Calculated properties

## nickel silver manganese oxide NiAg₂Mn₂O₆ [R3]
PBEsol+DMFT results
largest lasting moment of a d shell in the paramagnet: 2.950 μB
largest instantaneous moment of a d shell: 3.131 μB